Simulation summary

GaSiAsS [P3m1] by r2SCAN+rVV10 => bulk modulus B_0 35 GPa
Sr3Pt8Ag [R3m] by r2SCAN meta-GGA => average interband contribution to Im(ε) in the 800–2500 nm range 34